| Crystal | System | Functional | Remark | Result |
|---|---|---|---|---|
| bare Rh(111) surface | reaction [C5H14NSi]* + HfCl4 → Cl* + [C5H14NSi]HfCl3* at a full inhibitor layer of (dimethylamino)trimethylsilane (bound by SiMe3(NMe2) → SiC5H14N* + ½ H2; 2.0 per nm²), 0.99 nm² cell, gas at 10 Pa | transition-state theory on rev-vdW-DF2//r2SCAN+rVV10 | not checked against measurements; its electronic state is in doubt; r2SCAN+rVV10's magnetism here may be an artefact; with estimated vibrations | log10 of the rate constant from the adsorbed state in s⁻¹ at 250 °C 1.8 |
| bare Mo(110) surface | reaction [C5H7O2]* + MoF6 → F* + [C5H7O2]MoF5* at a full inhibitor layer of acetylacetone (enol) (bound by Hacac → C5H7O2* + ½ H2; 3.3 per nm²), 1.54 nm² cell, gas at 10 Pa | transition-state theory on optB88-vdW//r2SCAN+rVV10 | not checked against measurements; each molecule is taken to wait as the bound ion; the adsorbed precursor is ionized, so this holds only at about one per cell; with estimated vibrations | log10 of the rate constant from the adsorbed state in s⁻¹ at 400 °C -9.3 |
| amorphous SiO2 surface with an OH density of 4.1 nm⁻² | reaction O-H* + TiBr4 → O-TiBr3* + HBr at a full inhibitor layer of (dimethylamino)trimethylsilane (bound by SiMe3(NMe2) + H* → SiC3H9* + C2H7N; 2.8 per nm²), 1.45 nm² cell, gas at 10 Pa | transition-state theory on optB88-vdW//r2SCAN+rVV10 | not checked against measurements; one patch of a glass that a learned potential made; the slab has a lower form; with estimated vibrations | log10 of the rate constant from the adsorbed state in s⁻¹ at 400 °C -3.5 |
| bare Cu(111) surface | reaction [C4H9S]* + Si(OH)(OtBu)3 → OH* + [C4H9S]Si(OtBu)3 (Si(OH)(OtBu)3 = tris(tert-butoxy)(hydroxy)silane) at a full inhibitor layer of butanethiol (bound by BuSH → C4H9S* + ½ H2; 6.1 per nm²), less one molecule per cell,, 1.48 nm² cell, gas at 10 Pa | transition-state theory on optB88-vdW//r2SCAN+rVV10 | not checked against measurements; a surface atom is drawn up, over an unknown barrier; an inhibitor lifts off the surface, over an unknown barrier; from a constrained structure, not a true saddle; with estimated vibrations | log10 of the rate constant from the adsorbed state in s⁻¹ at 250 °C -17.9 |
| amorphous Al2O3 surface with an OH density of 7.2 nm⁻² | reaction [C5H7O2]* + MoO2Cl2 → Cl* + [C5H7O2]MoO2Cl* at a full inhibitor layer of acetylacetone (enol) (bound by Hacac + OH* → C5H7O2* + H2O; 3.6 per nm²), less one molecule per cell,, 1.11 nm² cell, gas at 10 Pa | transition-state theory on HSE06-D3(BJ)//r2SCAN+rVV10 | not checked against measurements; a surface atom is drawn up, over an unknown barrier; from a constrained structure, not a true saddle; one patch of a glass that a learned potential made; the slab has a lower form; the top may be a constrained point on the way into the layer; with estimated vibrations | log10 of the rate constant from the adsorbed state in s⁻¹ at 400 °C 7.1 |
| amorphous HfO2 surface with an OH density of 6.7 nm⁻² | reaction [C3H3N2]H* + HfCl4 → [C3H3N2]HfCl3* + HCl at a full inhibitor layer of imidazole (bound by imidazole + OH* → C3H3N2* + H2O; 3.3 per nm²), 1.19 nm² cell, gas at 10 Pa | transition-state theory on optB88-vdW//r2SCAN+rVV10 | not checked against measurements; an unconfirmed saddle; one patch of a glass that a learned potential made; with estimated vibrations | log10 of the rate constant from the adsorbed state in s⁻¹ at 250 °C -7.4 |
| bare Ru(0001) surface | reaction RuO4 → RuO3* + O* at a full inhibitor layer of butyltrihydroxysilane (bound by Si(nBu)(OH)3 → SiC4H11O3* + ½ H2; 5.1 per nm²), less one molecule per cell,, 1.57 nm² cell, gas at 10 Pa | transition-state theory on rev-vdW-DF2//r2SCAN+rVV10 | not checked against measurements; from a constrained structure, not a true saddle; the adsorbed precursor is ionized, so this holds only at about one per cell; the reference layer relaxed to a lower form; the top may be a constrained point on the way into the layer; with estimated vibrations | log10 of the rate constant from the adsorbed state in s⁻¹ at 250 °C 2.9 |
| bare TiN(100) | reaction Mo(CO)6 → Mo(CO)5* + CO* at a full inhibitor layer of butanoic acid (bound by nPrCOOH → C4H7O2* + ½ H2; 5.6 per nm²), less one molecule per cell,, 1.78 nm² cell, gas at 10 Pa | transition-state theory on rev-vdW-DF2//r2SCAN+rVV10 | not checked against measurements; from a constrained structure, not a true saddle; with estimated vibrations | log10 of the rate constant from the adsorbed state in s⁻¹ at 250 °C -6.5 |
| bare W(110) surface | reaction HfCl4 → HfCl3* + Cl* at a full inhibitor layer of phenylphosphonic acid (bound by PhPO3H2 → PC6H6O3* + ½ H2; 2.0 per nm²), 1.48 nm² cell, gas at 10 Pa | transition-state theory on optB88-vdW//r2SCAN+rVV10 | not checked against measurements; with estimated vibrations | log10 of the rate constant from the adsorbed state in s⁻¹ at 250 °C 5.3 |
| adsorbate-free (010) face of NiSi (Miller indices referred to the Pnma cell with b shortest) | reaction Hf(NMe2)4 → Hf(NMe2)3* + NMe2* (Hf(NMe2)4 = tetrakis(dimethylamido)hafnium) at a full inhibitor layer of butanethiol (bound by BuSH → C4H9S* + H*; 4.4 per nm²), 1.13 nm² cell, gas at 10 Pa | transition-state theory on optB88-vdW//r2SCAN+rVV10 | not checked against measurements; crowded by its periodic images; from a constrained structure, not a true saddle; the slab has a lower form; with estimated vibrations | log10 of the rate constant from the adsorbed state in s⁻¹ at 250 °C -35.7 |
| AlN(0001), with NH2 on three in four of the top Al atoms and NH3 on the rest, carrying the product of Mo(cht)(CO)3 → Mo(cht)(CO)2* + CO | reaction Mo(cht)(CO)2* + H2 → MoH(CO)2(cht·H)* (and then MoC9H10O2 leaves to the gas), 1.00 nm² cell, gas at 10 Pa | transition-state theory on optB88-vdW//r2SCAN+rVV10 | not checked against measurements; the polar slab has an unscreened field | log10 of the rate constant from the adsorbed state in s⁻¹ at 250 °C -3.3 |
| a-Si3N4 surface bearing 4.3 NH2 groups and 4.3 NH groups per nm² | reaction N-H* + Ru(EtCp)(NC4H4) → N-Ru(NC4H4)* + EtCpH (Ru(EtCp)(NC4H4) = (ethylcyclopentadienyl)(pyrrolyl)ruthenium), 1.16 nm² cell, gas at 10 Pa | transition-state theory on HSE06-D3(BJ)//r2SCAN+rVV10 | r2SCAN+rVV10 missed its lab check on sticking probabilities; its edge-sharing tetrahedra may be unusually reactive; one patch of a glass that a learned potential made; the slab has a lower form | log10 of the rate constant from the adsorbed state in s⁻¹ at 250 °C -7.0 |
| amorphous WO3 surface bearing 4.1 OH groups per square nanometer, a model of the native oxide on W metal | reaction C5H13O3Si* + H2O → C5H14O3Si + OH* at a full inhibitor layer of trimethoxy(propyl)silane (bound by Si(nPr)(OMe)3 + H* → SiC5H13O2* + CH4O; 2.0 per nm²), 1.46 nm² cell, gas at 10 Pa | transition-state theory on optB88-vdW//r2SCAN+rVV10 | r2SCAN+rVV10 missed its lab check on layers' densities and losses; a higher saddle may lie on the way; one patch of a glass that a learned potential made; with estimated vibrations | log10 of the rate constant from the adsorbed state in s⁻¹ at 250 °C -2.1 |
| OH-covered wurtzite CoO(0001) (5.7 bridging OH/nm²) as a model for the native oxide on Co | reaction [C6H6N]* + Ru(tmm)(CO)3 → [C6H6N]Ru(tmm)(CO)2* + CO (Ru(tmm)(CO)3 = tricarbonyl(trimethylenemethane)ruthenium) at a full inhibitor layer of aniline (bound by aniline + OH* → C6H6N* + H2O; 3.6 per nm²), less one molecule per cell,, 1.40 nm² cell, gas at 10 Pa | transition-state theory on rev-vdW-DF2//r2SCAN+rVV10 | not checked against measurements; a higher saddle may lie on the way; from a constrained structure, not a true saddle; the constraint may raise the top; this method nearly closes the oxide's gap; with estimated vibrations | log10 of the rate constant from the adsorbed state in s⁻¹ at 250 °C -23.8 |
| hydroxylated rutile-type SnO2(110) with 4.7 μ1-OH and 4.7 μ2-OH per nm² | reaction O-H* + MoOCl4 → O-MoCl4(OH)*, 1.29 nm² cell, gas at 10 Pa | transition-state theory on HSE06-D3(BJ)//r2SCAN+rVV10 | r2SCAN+rVV10 missed its lab check on sticking probabilities; a lower, reacted state exists; includes a surface proton's move; other bonds change too; sensitive to the slab's thickness; the saddle may be that of another motion; with estimated vibrations | log10 of the rate constant from the adsorbed state in s⁻¹ at 250 °C 3.3 |
| amorphous MoO3 slab with a surface OH density of 4.1 per nm², modeling the native oxide on molybdenum | reaction [C2H3O2]* + MoCl5 → Cl* + [C2H3O2]MoCl4* at a full inhibitor layer of acetic acid (bound by AcOH + OH* → C2H3O2* + H2O; 4.1 per nm²), 1.46 nm² cell, gas at 10 Pa | transition-state theory on HSE06-D3(BJ)//r2SCAN+rVV10 | not checked against measurements; a structure isn't fully relaxed; from a constrained structure, not a true saddle; one patch of a glass that a learned potential made; the reference layer relaxed to a lower form; with estimated vibrations | log10 of the rate constant from the adsorbed state in s⁻¹ at 400 °C 5.7 |
| hydroxylated monoclinic ZrO2(-111), with 4.5 bridging OH per nm², carrying the product of O-H* + Ru(cymene)(chd) → O-Ru(cymene)(chd·H)* | reaction Ru(cymene)(chd·H)* + H2 → Ru(chd·H)(H2)* + cymene (with the co-reactant's H-H bond parted), 1.33 nm² cell, gas at 10 Pa | transition-state theory on ωB97M-V//r2SCAN+rVV10 | not checked against measurements; a higher saddle may lie on the way; a lower path may exist; the saddle covers only part of the step | log10 of the rate constant from the adsorbed state in s⁻¹ at 250 °C 4.0 |